DFT results

Q: What does optB88-vdW on rev-vdW-DF2 geometries give for an ordered monolayer of the phosphonic acid C10H6F17O3P (R-PO(OH)2 → RPO3* + H2, R = 1H,1H,2H,2H-perfluorodecyl) on clean W(110) (2.36 molecules per nm², 1 per cell) (remark: not checked against measurements; noisy by about 0.05 eV)?
A: The surface work function prior to functionalisation is 5.06 eV.

Q: What does a collision-limit estimate on ωB97M-V//PBE0-D3(BJ) with Lindemann falloff give for the gas-phase reaction WOCl → WCl + O (remark: not checked against measurements)?
A: The log10 of the upper-bound rate coefficient in s⁻¹ (300 °C, 100 Pa N2 buffer gas) is -54.4.

Task: estimate the r2SCAN+rVV10//rev-vdW-DF2 result for the elementary step CHOH* + * → HCO* + H* on Ir(111) (remark: not checked against measurements).
Answer: energy change of the surface reaction, each species adsorbed on its own -0.40 eV

Task: estimate the r2SCAN+rVV10 result for a 6-atom In cluster on Si(111), with one H on each top Si atom (lowest heaped or upright form).
Answer: shortest In-In distance in the cluster 2.85 angstrom, nearest-neighbor distance to a surface H atom 2.63 angstrom, net atomic charge summed over the cluster, Bader method 0.30 e, cluster net spin magnetic moment from Hirshfeld analysis 0.0 μB and cluster/support interaction energy with the isolated cluster kept at its adsorbed geometry (positive for attraction) 0.81 eV

Task: estimate the harmonic transition-state theory on RPBE//rev-vdW-DF2 result for the reaction Ru(tmm)(CO)3* + O* → Ru(tmm)(CO)2* + CO2* on Ru(10-15) (tmm: trimethylenemethane) (remark: the path may rise further; only an estimate, as no saddle converged).
Answer: log10 of the forward rate constant in s⁻¹ at 200 °C, per site at unit coverages -2.0, log10 of the forward rate constant in s⁻¹ at 300 °C, per site at unit coverages 0.7, log10 of the forward rate constant in s⁻¹ at 400 °C, per site at unit coverages 2.5 and lg(k_rev/s⁻¹) at 300 °C, site-normalised, unit coverages 3.3

Task: estimate the r2SCAN result for an In atom (neighbours O at 2.13, 2.15, 2.17, 2.18, 2.22 and 2.45 Å; nearest metal In at 3.22 Å; 4.48 Å from the defect) at an O vacancy (charge +1; the missing O was bonded to 2 In and 1 Zn; nearest metals In at 2.0 Å, In at 2.0 Å, Zn at 2.2 Å, Zn at 3.1 Å and Ga at 3.1 Å) in low-density amorphous InGaZnO4 (5.24 g/cm³) (remark: not checked against measurements; a learned potential made the glass; this method's Ga and In couplings were 30 to 70% too small in two measured radicals; the isotropic part lacks core polarization; this form is never the stable one in HSE06).
Answer: isotropic hyperfine constant A_iso of ¹¹⁵In 90.2 MHz, principal ¹¹⁵In hyperfine coupling constant of least magnitude 88.4 MHz, intermediate-magnitude principal value of the ¹¹⁵In hyperfine tensor 88.9 MHz and ¹¹⁵In A-tensor principal value (largest by absolute value) 93.2 MHz

Q: What does rev-vdW-DF2 give for AlH2(acac) on IrAl(110) terminated by both Al and Ir (acac: acetylacetonate) (remark: this method missed its lab check on binding energies; a bond is so stretched that an adsorbate may be little more than its pieces)?
A: The free energy of adsorption with harmonic vibrational contributions at 200 °C and 10 Pa is -2.29 eV, the free energy of adsorption with harmonic vibrational contributions at 300 °C and 10 Pa is -2.02 eV and the free energy of adsorption with harmonic vibrational contributions at 400 °C and 10 Pa is -1.74 eV.

Task: estimate the optB88-vdW//rev-vdW-DF2 result for the C(CH2CH3)CH2CH2CH2CH ring adsorbed on Rh(211) (remark: the same calculation in rev-vdW-DF2 missed its lab check).
Answer: adsorption energy (negative values indicate binding) -2.05 eV and E_f (vs. CH4(g), H2(g)) 3.83 eV

Q: What does r2SCAN ΔSCF on r2SCAN+rVV10 geometries give for a surface Si atom (bonded to 4 Ni and Si, and to F and Mo of the adsorbate; 0.1 Å above the adsorbate-free surface's top heavy atom) beside reacted MoF6 (split into F4Mo (on Ni and Si) and 2 × F (on Si)) on pristine NiSi(010) in the Pnma setting with b as the smallest lattice parameter (coverage 0.89 per nm²) (remark: its lab check passed, but had no case like this; the thin slab distorts; the surface is metastable, as it has a lower form; other products may be lower)?
A: The Si 2p3/2 BE (vs. EF, one-point calibration to experiment) is 99.95 eV, the Si 2p3/2 core-level shift with respect to the substrate line is 0.38 eV, the initial-state component of the Si 2p3/2 binding energy shift with respect to the substrate line is 0.19 eV and the relaxation contribution to the Si 2p3/2 chemical shift with respect to the substrate peak is 0.19 eV.

Q: What does optB88-vdW//r2SCAN+rVV10 give for TiCl4 adsorbed on a full inhibitor layer of bis(dimethylamino)dimethylsilane (bound by SiMe2(NMe2)2 + H* → SiC4H12N* + C2H7N; 2.1 per nm²) on amorphous SiO2 with 4.1 OH per nm² (1.45 nm² cell) (remark: not checked against measurements; one patch of a glass that a learned potential made; the slab has a lower form)?
A: The adsorption energy for molecular (undissociated) adsorption, negative if favourable is -0.64 eV.

Task: estimate the PBE0-D3(BJ) result for the gas-phase reaction Al(Me-amd)3 + H2O → Al(OH)(Me-amd)2 + HMe-amd (Me-amd: N,N'-dimethylacetamidinato).
Answer: magnitude of the imaginary frequency at the transition state 641 1/cm, TS O-H bond distance (cleaving bond) 1.182 angstrom, TS Al-N bond distance (cleaving bond) 3.058 angstrom, N-H distance of the forming bond at the TS 1.283 angstrom and Al-O distance of the forming bond at the TS 1.839 angstrom

Q: What does LAK on r2SCAN geometries give for a Zn atom (bonded to 4 O; 2.38 Å from the defect) at an O vacancy (charge +2; the missing O was bonded to 2 Ga and 1 Zn; nearest metals Ga at 2.0 Å, Zn at 2.4 Å, Ga at 2.9 Å, Ga at 3.0 Å and Ga at 3.1 Å) in amorphous Ga-Zn oxide (Ga:Zn = 5:1) (remark: such values missed their lab check; a learned potential made the glass; includes a lasting rearrangement of the glass)?
A: The ⁶⁷Zn quadrupolar coupling constant C_Q is 33.4 MHz.

Q: What does BEEF-vdW on rescaled rev-vdW-DF2 geometries give for substitutional B at the Ta site 1.2 Å below the Si-terminated TaSi2(10-12) surface (B relaxes off the site) (remark: the same calculation in rev-vdW-DF2 missed its lab check on pure metals; metastable, as the impurity lies over 1 eV lower away from the site)?
A: The substitution energy E_sub with BH3 gas minus 3/2 H2 as the B reservoir and solid Ta as the Ta reservoir is 2.53 eV.

Task: estimate the transition-state theory on r2SCAN+rVV10 result for the reaction C3H7Cl2Si* → C3H7* + Cl2Si* at a full inhibitor layer of trichloro(propyl)silane (bound by Si(nPr)Cl3 → SiC3H7Cl2* + Cl*; 2.0 per nm²) on clean Cu(111) (1.48 nm² cell) (remark: this method missed its lab check on layers' densities and losses; an unconfirmed saddle; the products may lie far above their lowest places; with estimated vibrations).
Answer: log10(k_−1/s⁻¹) for the reverse step at 250 °C 12.5

Q: What does r2SCAN ΔSCF on r2SCAN+rVV10 geometries give for a Hf atom (in C13H17Hf; bonded to 11 C, and to O of the surface) of the adsorbed product of the step O-H* + Hf(MeCp)2Me(OMe) → O-Hf(MeCp)2Me* + MeOH on HfO2(-111) (monoclinic, hydroxylated, 2.3 terminal OH nm⁻² + 2.3 bridging OH nm⁻²) (coverage 0.76 per nm²) (remark: its lab check passed, but had no case like this; the product may have lower forms; less sure for a transition metal in a compound)?
A: The Hf 4f7/2 core-level shift with respect to the substrate line is -0.74 eV, the initial-state component of the Hf 4f7/2 binding energy shift with respect to the substrate line is -0.54 eV and the relaxation contribution to the Hf 4f7/2 chemical shift with respect to the substrate peak is -0.20 eV.

Task: estimate the LAK on r2SCAN geometries result for an O atom (bonded to 4 In at 2.08 to 2.23 Å) in amorphous InGaZnO_x (In/Ga/Zn molar ratio 10/1/1) (defect-free, quenched sample 2) (remark: such values missed their lab check; a learned potential made the glass).
Answer: ¹⁷O quadrupole coupling constant (C_Q) 2.53 MHz